DFT results

Compound	System	Theory	Δr_max of the slab atoms as the ejected SiCl comes clear [Å]
Si0.5Ge0.5(100)-(2×1) with one H per dimer atom and 6.5 Cl per nm² substituted for H	recoil ejection of SiCl from the surface, 7.543 eV center-of-mass recoil of SiCl along the outward normal, with its Si atom 2.03 Å below the highest atom and 3 Si-Ge bonds to the substrate, cell area 1.22 nm², T = 0 K, one trajectory	r²SCAN molecular dynamics	0.95